First-principles data

MACE-MPA-0 (machine-learned potential) predicts that ZrSnGeSi$_3$N$_8$ in Pm has a shear modulus (Hill average) of 42.26 GPa, a Young's modulus (Hill average) of 112.4 GPa, a highest zone-centre vibration of the computed cell of 777.3 cm⁻¹, an energy of mixing from Sn2GeSi3N8 and Zr2GeSi3N8 in the Pm structure of 12.04 meV/atom, a Poisson's ratio (Hill average) of 0.330 and a longitudinal speed of sound in a polycrystal of 6.123 km/s.
DFT-LDA gives AuCuAl$_4$ in Cmme (remark: doubtful) a density of states within about 0.4 eV of the Fermi level of 0.335 states/eV per atom.
GGA-PBE gives the neutral titanium vacancy (next to 6 N) in Ti$_3$CN$_2$ in P-3m1 (24-atom cell, from the pure elements) a defect formation energy of 3.96 eV.
GGA-PBEsol gives Ni$_3$Fe in P4/mmm (under +2.4% of biaxial strain in the (001) plane) a lattice constant a of 3.570 Å and a lattice constant c of 3.392 Å.